Calculated properties

We ran HSE06 on r²SCAN geometries on an O atom (bonded to 3 Ga at 1.81 to 1.95 Å) in amorphous Ga2O3 (defect-free, quenched sample 7) (remark: such values missed their lab check; a learned potential made the glass) and found that its oxygen-17 quadrupolar coupling C_Q is 6.12 MHz.

We ran a collision-limit estimate on r²SCAN-D4//PBE0-D3(BJ) on the gas-phase reaction Ir(C5Me5)(chd) → Ir(C5Me5) + chd (chd: 1,3-cyclohexadiene) (remark: not checked against measurements) and found that its upper-bound log10 k(p→∞) at 200 °C, with k in s⁻¹ is -27.2, its upper-bound log10 k(p→∞) at 300 °C, with k in s⁻¹ is -18.7 and its upper-bound log10 k(p→∞) at 400 °C, with k in s⁻¹ is -12.8.

When the TiN/o-Hf<sub>0.5</sub>Zr<sub>0.5</sub>O<sub>2</sub>/TiN stack in short circuit ((001)-oriented Pca2_1 film, N-terminated (111) electrodes) (8 cation planes thick, ordered alloy, rock-salt TiN strained to fit the film, abrupt single-domain model, polarization counted from cubic fluorite, with 1 O removed for each outermost cation at its top interface, at the bottom electrode) is calculated with r²SCAN+rVV10 (remark: this method missed its lab check; an electrode reconstructed; includes any change in the interface's bonding), the switching-induced shift of the electron injection barrier (P away from minus toward the electrode) is -2.95 eV and the effective charge-screening length l<sub>eff</sub> is -0.215 angstrom.

We ran r²SCAN-D4/SMD//B3LYP-D4 on the breaking of the Si–N bond by aqueous H<sub>3</sub>PO<sub>4</sub> plus H<sub>3</sub>O⁺ in a Si(OSiH<sub>3</sub>)<sub>2</sub>(NH<sub>2</sub>)-NHSiH<sub>3</sub> cluster representing silicon oxynitride (3 extra explicit H2O, [preassociated etchant] = 1 M, associative mechanism) (remark: this method missed its lab check) and found that its free energy of the pre-reaction complex with respect to the isolated reactants at 25 °C is -12.3 kJ mol⁻¹, its relative Gibbs energy of TS1 (Si-O formation, 25 °C, separated reactants taken as zero) is 1.6 kJ mol⁻¹, its G<sub>rel</sub> of the 1st intermediate (adduct, T = 25 °C, referenced to separated reactants) is -16.0 kJ mol⁻¹, its Gibbs free energy of the second transition state (H transfer) relative to the separated reactants at 25 °C is -14.7 kJ mol⁻¹, its relative free energy at 25 °C of the adduct formed as the second intermediate, with the sum of the isolated reactants set to zero is -38.8 kJ mol⁻¹ and its G<sub>rel</sub> of the 3rd TS (Si-N bond-breaking step, T = 25 °C, zero at isolated reactants) is -17.4 kJ mol⁻¹.

We ran r²SCAN+rVV10 + harmonic transition-state theory on rescaled r²SCAN geometries and vibrations on S diffusing interstitially in titanium silicide (Ti<sub>5</sub>Si<sub>3</sub>) in P6<sub>3</sub>/mcm (fastest direction: [001]) (remark: not checked against measurements; a lower path may have been missed) and found that its log10 diffusivity (m²/s, T = 100 °C) is -52.7, its log10 diffusivity (m²/s, T = 400 °C) is -32.0, its log10 diffusivity (m²/s, T = 800 °C) is -22.4, its Arrhenius activation energy E<sub>a</sub> of diffusion at 400 °C is 3.43 eV and its log₁₀[D₀/(m² s⁻¹)] at 400 °C is -6.3.

When one impact of a neutral 15 eV Ar atom on amorphous SiO<sub>2</sub> with Si-CH<sub>3</sub> at a density of 4.1 nm⁻² (θ<sub>in</sub> = 0°, aimed 0.1 Å from the midpoint of the largest gap between the top atoms, along a line 1.83 Å from O 1.7 Å deeper than the top and 1.53 Å from O 2.5 Å deeper than the top, surface at 0 K) is calculated with r²SCAN molecular dynamics (remark: one trajectory, not a mean; a learned potential made the glass), the largest depth attained by Ar along the inward normal from the uppermost host atom (negative above it) is 2.34 angstrom, the closest approach d<sub>min</sub> of the incident particle to any H atom is 2.73 angstrom, the closest approach d<sub>min</sub> of the incident particle to any O atom is 1.98 angstrom and the closest approach d<sub>min</sub> of the incident particle to any Si atom is 1.92 angstrom.

We ran transition-state theory on r²SCAN+rVV10 on the reaction Et* → CH2=CH2* + H* (ligand's decomposition on a metal; following C2H6 → Et* + H) on bare Ta(110) (1.23 nm² cell) and found that its log10[k(100 °C)/s⁻¹] is 10.5, its log10[k(200 °C)/s⁻¹] is 11.1, its log10[k(300 °C)/s⁻¹] is 11.5 and its log10[k(400 °C)/s⁻¹] is 11.7.

When an O atom (bonded to 4 In; 3.27 Å from the defect) at interstitial H (charge +1; as a hydroxyl; nearest metals Ga at 2.4 Å, In at 2.5 Å, In at 2.8 Å, In at 2.9 Å and In at 3.0 Å) in a-In–Ga–Zn–O with cation ratio In:Ga:Zn = 3:2:1 is calculated with DFT-r2SCAN (remark: such values missed their lab check; a learned potential made the glass), the oxygen-17 quadrupolar coupling C_Q is 2.84 MHz and the quadrupole asymmetry parameter η is 0.57.

We ran RPBE//rev-vdW-DF2 on CH<sub>2</sub>NC(CH<sub>3</sub>)NCH adsorbed on the Al/Ru termination of RuAl(110) (remark: the same calculation in rev-vdW-DF2 missed its lab check; some starts fell apart, so it may be short-lived) and found that its ΔE<sub>f</sub> (vs. CH<sub>4</sub>(g), NH<sub>3</sub>(g), H<sub>2</sub>(g)) is 6.02 eV.

We ran HSE06//r²SCAN+rVV10 on the removal of one surface atom as SnBr4(g) on Br-substituted hydroxylated rutile SnO<sub>2</sub>(110) (4.7 terminal and 4.7 bridge-bonded OH per nm², 7.0 OH per nm² replaced by Br) (surface area of 1.29 nm² per cell) (remark: not checked against measurements; an upper bound; sensitive to the slab's thickness) and found that its energy required for removal at the least strongly held site found, any ligands being taken from the surface is 3.26 eV.

We ran PBEsol on r²SCAN geometries on an extra Rh atom in hydrogenated amorphous carbon (a-C:H) with 36% H (Fermi level at mid-gap) (remark: not checked against measurements; the glass is a bond-switching model) and found that its energetically favored charge state is 0.00 e.

We ran RPBE on rescaled r²SCAN geometries on a free-standing 0.44 nm diameter [110] nanowire of Mo<sub>3</sub>Al intermetallic in Pm-3n (7 atoms/cell, cell formula Al<sub>2</sub>Mo<sub>5</sub>) (remark: this method missed its lab check on elements' work functions; counted from a Fermi level inside its gap) and found that its work function is 3.68 eV.

When the reaction H(surface) + 1/2 Cl2(g) → Cl(surface) + 1/2 H2(g) on Ge(100)-(2×1), with one H on each dimer atom, after replacing 4.7 H per nm² by Cl (1.28 nm² cell) is calculated with HSE06//r²SCAN+rVV10 (remark: r2SCAN+rVV10 missed its lab check on metals), the coverage-averaged reaction energy, 0 → this coverage is -1.43 eV.

We ran transition-state theory with Eckart tunneling on PW6B95-D3(BJ)//ωB97X-D3(BJ) on the gas-phase protolysis Al(CH3)2Cl + HBr → Al(CH3)BrCl + CH4 (remark: the same calculation in ωB97M-V missed its lab check on rates) and found that its log10 of the high-pressure-limit rate constant (cm³ molecule⁻¹ s⁻¹) at 100 °C is -14.2, its log10 of the high-pressure-limit rate constant (cm³ molecule⁻¹ s⁻¹) at 200 °C is -13.9, its log10 of the high-pressure-limit rate constant (cm³ molecule⁻¹ s⁻¹) at 300 °C is -13.8 and its log10 of the high-pressure-limit rate constant (cm³ molecule⁻¹ s⁻¹) at 400 °C is -13.6.

When the hmds⁻ + GaCl<sub>2</sub> channel of dissociative electron attachment to gaseous GaCl<sub>2</sub>(hmds) (hmds: bis(trimethylsilyl)amido) is calculated with PBE0-D3(BJ)//ωB97X-D3(BJ) (remark: not checked against measurements), the thermochemical reaction threshold ΔE(0 K) is 1.38 eV.

We ran PBEsol ΔSCF on r²SCAN+rVV10 geometries on a C atom (bonded to H, N and C, and to W of the surface; one of 2 alike) of intact adsorbed imidazole on adsorbate-free W (110) facet (surface concentration Γ = 0.88 nm⁻²) (remark: not checked against measurements) and found that its core-level C 1s binding-energy shift (relative to C bonded to H, C and N in gaseous imidazole, a mean over 2 such atoms, after adding the adsorbate-free surface's work function) is -1.42 eV.

When the reaction Co(CH2CHCH2)(CO)3* + O* → Co(CH2CHCH2)(CO)2* + CO2* on Co(0001) is calculated with rev-vdW-DF2 (remark: this method missed its lab check; a ligand is bound by another atom than usual; the saddle is only one stage's, and another may be higher; DFT didn't follow the whole path), the activation energy relative to the separately adsorbed reactants is 1.43 eV.

We ran r²SCAN+rVV10 on the band of the bend of SiH bonded to three Si (2 modes per cell) at the reacting site after the step SiH4(g) → SiH3* + H* (at neighbouring atoms of two dimers in one row (bare Si and bare Ge)) on Si(001)-2×1 surface without adsorbates (in-plane cell area of 2.4 nm²) (remark: not checked against measurements; the product may have lower forms) and found that its infrared band strength per cell for out-of-plane polarisation is 0.0 km/mol.

We ran DFT-r2SCAN on an In atom (bonded to 5 O at 2.10 to 2.18 Å) in a-In–Ga–Zn–O with cation ratio In:Ga:Zn = 2:1:1 (pristine, quenched model 8) (remark: such values missed their lab check, which had only other elements; a learned potential made the glass) and found that its C_Q (e²qQ/h) of ¹¹⁵In is 223 MHz and its quadrupole asymmetry parameter η is 0.71.

When Be on B's site next to Si on B's site in h-BN in P63/mmc (at the measured lattice, charge -1, spin 1/2, about C1 symmetry, nucleus: N with 2 B at 1.42 to 1.43 Å and 1 Si at 1.70 Å, 1.7 Å from the atom with the most spin) is calculated with DD-PBE0 on HSE06 geometries (remark: this charge is never the stable one), the ¹⁴N isotropic hyperfine coupling constant is 20.6 MHz, the ¹⁴N dipolar HFCC A<sub>dip</sub> (A∥ = A<sub>iso</sub> + 2A_dip) is 2.67 MHz, the e²Qq/h (¹⁴N) is -1.10 MHz and the integrated spin magnetization in the atom's Voronoi volume is 0.052 electrons.

When V_Ga close to the coherent Al<sub>0.5</sub>Ga<sub>0.5</sub>N/GaN(0001) heterointerface, Al<sub>0.5</sub>Ga<sub>0.5</sub>N strained to GaN (in Al<sub>0.5</sub>Ga<sub>0.5</sub>N, 3.5 Å from interface 2 (GaN (000-1), N face, against Al<sub>0.5</sub>Ga<sub>0.5</sub>N), 4 N neighbours) is calculated with HISS (remark: one site in one model; shallow levels aren't counted; the defect moves or rebonds away from this site; a broken-symmetry spin state), the equilibrium charge state with E<sub>F</sub> = E<sub>VBM</sub> of GaN is 4 e and the stable charge q at the GaN conduction-band edge Fermi level position is -3 e.

We ran HISS on Au<sub>Zn</sub> in zinc oxide (ZnO) (net magnetization 1 μB (q = 0), 0 μB (q = -1)) (remark: such values missed their lab check) and found that its structural relaxation energy of the q = 0 state from the atomic positions of the q = -1 state is 0.99 eV, its mean number of phonons emitted (Huang–Rhys factor) on relaxing in charge state 0 from the charge -1 geometry is 37, its effective phonon energy at charge 0, 0/-1 configuration coordinate is 23 meV, its structural relaxation energy of the q = -1 state from the atomic positions of the q = 0 state is 1.10 eV, its mean number of phonons emitted (Huang–Rhys factor) on relaxing in charge state -1 from the charge 0 geometry is 55 and its effective phonon energy at charge -1, 0/-1 configuration coordinate is 17 meV.

When Pt interstitial in a-HfO<sub>2</sub> (E<sub>F</sub> halfway between the valence and conduction band edges) is calculated with DD-PBE0 on r²SCAN geometries (remark: not checked against measurements; a learned potential made the glass), the energetically favored charge state is 0.00 e.

We ran HSE06 on r²SCAN geometries on an O atom (bonded to 1 Ga and 3 Zn; 2.87 Å from the defect) at interstitial H (charge -1; as a hydroxyl; nearest metals Ga at 2.3 Å, Zn at 2.4 Å, Zn at 2.6 Å, Zn at 2.7 Å and Zn at 3.0 Å) in amorphous gallium-zinc oxide (1:2 Ga:Zn) (remark: such values missed their lab check; a learned potential made the glass; metals trap two of the electrons, and in HSE06 such forms are almost never as stable as charge +1; includes a lasting rearrangement of the glass) and found that its oxygen-17 quadrupolar coupling C_Q is -3.23 MHz.

We ran r²SCAN ΔSCF on r²SCAN+rVV10 geometries on a surface Ti atom (bonded to 8 Si, and to Cl of the adsorbate; 0.1 Å above the adsorbate-free surface's top heavy atom; one of 2 alike) beside intact adsorbed MoCl5 on pristine (001) facet of C54-type TiSi<sub>2</sub> (surface concentration Γ = 0.64 nm⁻²) (remark: its lab check passed, but had no case like this; the thin slab distorts; the surface is metastable, as it has a lower form; at best metastable, as a reacted form is lower; may include a change of magnetic state) and found that its XPS chemical shift of Ti 2p3/2 from the substrate component is 0.36 eV and its final-state (screening) contribution to the Ti 2p3/2 binding energy shift from the substrate line is -0.70 eV.

When a dangling bond of Ge3≡Ge• type near the Ge(001)/Al<sub>2</sub>O<sub>3</sub> interface (0.7 Å into the Ge from interface 1, the upper (001) face of Ge against Al2O3, total charge 0, reaction: Ge-H + H′2 → Ge-H′ + HH′) is calculated with DFT-r2SCAN (remark: one path at one site in one model; an end point may not be fully relaxed; more than one step, with one saddle converged; HSE06 and r2SCAN have different tops; not checked against measurements), the relative energy of the transition structure (zero: neutral passivated defect alone + gaseous H<sub>2</sub>) is 0.97 eV.

When Ag<sub>i</sub> in alpha-Al<sub>2</sub>O<sub>3</sub> (net magnetization 2 μB (q = +3), 1 μB (q = +2)) is calculated with DFT-r2SCAN (remark: the same atoms are lower as another defect; this method missed its lab check), the transition level ε(3+/2+) measured from the VBM is 0.49 eV and the transition level ε(3+/2+) measured down from the CBM is 6.66 eV.

We ran r²SCAN+rVV10//rev-vdW-DF2 on Al(CH<sub>3</sub>O)(CH<sub>3</sub>)<sub>2</sub> adsorbate on D0₂₃-type ZrAl<sub>3</sub>(110), Al termination (remark: the same calculation in rev-vdW-DF2 missed its lab check on binding energies; some starts fell apart, so it may be short-lived) and found that its ΔG<sub>ads</sub> (harmonic approximation, 200 °C, 10 Pa) is -0.70 eV, its ΔG<sub>ads</sub> (harmonic approximation, 300 °C, 10 Pa) is -0.40 eV and its ΔG<sub>ads</sub> (harmonic approximation, 400 °C, 10 Pa) is -0.11 eV.

When Si on Hf's site next to interstitial Cu in monoclinic HfO2 in P21/c (charge 0, C1 symmetry, local vibrational mode: the 2nd highest of 2, mainly a stretch of O-Si) is calculated with PBEsol at r²SCAN's lattice (remark: its lab check passed, but had no case like this), the harmonic frequency is 878 cm-1.

When interstitial N next to a vacancy of Si in ZrSi2 in Cmcm (vacancy on the 4c Si site whose nearest neighbor is Si at 2.39 Å, in a hole beside the vacant site) is calculated with LAK + defect scattering theory (remark: not checked against measurements), the average residual resistivity per at.% over crystal directions, dilute limit is 61.7 μΩ cm per at.%.

We ran r²SCAN+rVV10 on the reaction Si-O + NH3 → Si-NH2 + H-O of one molecule with one Si-O bond in TiSi<sub>2</sub>O<sub>6</sub> (amorphous) (single site picked for low TS energy, d(Si–O) = 1.64 Å, attacked Si coordination 4 O, leaving O coordination 1 Si + 1 Ti, ∠Si–O–Ti = 140°) (remark: a learned potential made the glass; other bonds change too) and found that its zero-point energy correction to the pre-reaction complex energy (relative to the free gas and the empty glass) is 0.12 eV.

We ran r²SCAN+rVV10 on rescaled rev-vdW-DF2 geometries on subsurface interstitial P under the Si-terminated Mo3Si(110) surface (1.5 P atoms/nm², most stable site up to 2.15 Å deep) (remark: the same calculation in rev-vdW-DF2 missed its lab check on pure metals; a host atom moved far off its site; metastable, as a structure with a displaced host atom lies lower) and found that its formation energy of absorbed P from gas-phase PH<sub>3</sub> with 3/2 H<sub>2</sub>(g) as by-product (negative means exothermic) is 1.91 eV and its energy with respect to surface-adsorbed P is 3.14 eV.